At the GGA-PBEsol level, GaAl4AsSb4 (space group R3m) ((0001)-plane biaxial strain: +1.5%) shows a lowest zone-center optical phonon frequency (negative if imaginary) of 36.52 1/cm.
According to r²SCAN, Cs3RbS2 (space group P-4m2) (at 0.5 GPa) has a lowest zone-center optical phonon frequency (negative if imaginary) of 41.29 1/cm.
At the PET-OMAD-S (machine-learned potential) level, BaMg2S3 (space group Immm) shows a lowest zone-center optical phonon frequency (negative if imaginary) of 70.37 1/cm.
According to r²SCAN, ordered PbS0.25Se0.75 (space group R-3m) has a volume per atom of 28.7 A^3/atom.